DFT results

Bi₂Ir₂O₇ pyrochlore(331) by r2SCAN => surface energy σ 1.17 J/m^2
LiCaTa₂O₆F(101) [Imma, #74] by r2SCAN (remark: may be polar) => surface energy σ 1.24 J/m^2
Ag₂SO₃(012) [P2₁/c, #14] by r2SCAN => surface energy σ 0.40 J/m^2
InF₃(011̄5) [R3̄c, #167] by r²SCAN+rVV10 (remark: may be polar) => surface energy σ 1.16 J/m^2
EuRhIn₂(112) [Cmcm, #63] by r2SCAN => surface energy σ 0.94 J/m^2
Na2MgTe2 [Ibam], (130) surface by r²SCAN+rVV10 (remark: perhaps lowered by a distortion) => surface energy σ 0.37 J/m^2
Er3Pt [Pnma], (021) surface by r2SCAN => surface energy σ 1.18 J/m^2
Sc2Cu17 [R-3m], (12-32) surface by r2SCAN => surface energy σ 1.59 J/m^2
CaZnBi₂(001) [I4/mmm, #139] by r2SCAN => surface energy σ 0.67 J/m^2
MgIn₂S₄(210) [P4₁22, #91] by r2SCAN => surface energy σ 0.58 J/m^2
Bi₄O₄Se₃(213) [Amm2, #38] by r²SCAN+rVV10 => surface energy σ 0.58 J/m^2
Sr₂CuGa₇(110) [P4̄m2, #115] by r2SCAN => surface energy σ 0.90 J/m^2
BaMn₂As₂(202̄1) [P3̄m1, #164] by r2SCAN => surface energy σ 0.63 J/m^2
Li₃CuF₆(145̄0) [R3̄, #148] by r2SCAN => surface energy σ 0.50 J/m^2
double hexagonal close-packed Pr(101̄2) by r2SCAN => surface energy σ 0.84 J/m^2
In₈BiAs₇(110) [F4̄3m, #216] by r2SCAN => surface energy σ 0.50 J/m^2
ScAgSn₂(212) [P4/mmm, #123] by r2SCAN => surface energy σ 0.72 J/m^2
BiMoO4 [Cmcm], (111) surface by r2SCAN => surface energy σ 0.82 J/m^2
petzite (Ag₃AuTe₂), (110) facet by r2SCAN => surface energy σ 0.25 J/m^2
perrierite-type Sr₄Ti₅Si₄O₂₂(201̄) [C2/m, #12] by r2SCAN => surface energy σ 1.24 J/m^2
Li3Sr3Ni4N4 [Immm], (103) surface, no spin by LDA => surface energy σ 0.92 J/m^2
Ga₃BN₄(313̄) [Cm, #8] by r2SCAN => surface energy σ 1.39 J/m^2
Ca₂Pd₂In(101) [C2/c, #15] by r2SCAN => surface energy σ 0.85 J/m^2
Sc₅Ga₃(010) [C2/m, #12] by r2SCAN => surface energy σ 1.44 J/m^2
K2AgAu [Amm2], (111) surface by r2SCAN => surface energy σ 0.25 J/m^2
Sr₂Mg₂Cd₁₅(0001) [R3̄m, #166] by r2SCAN => surface energy σ 0.63 J/m^2
Hf₄NiIr(310) [I422, #97] by r2SCAN => surface energy σ 2.04 J/m^2
ScCu₃Ga₂(101̄3) [P6₃/mmc, #194] by r2SCAN => surface energy σ 1.44 J/m^2
In₂SnO₅(001) [I4₁/amd, #141] by r2SCAN (remark: may be polar) => surface energy σ 1.42 J/m^2
Ti(CO₃)₂(102) [P2₁/c, #14] by r2SCAN => surface energy σ 0.70 J/m^2
Ge₂TeS(100) [P2₁/m, #11] by r2SCAN => surface energy σ 0.05 J/m^2
Cd2Zn [Fm-3m], (100) surface by r2SCAN => surface energy σ 0.53 J/m^2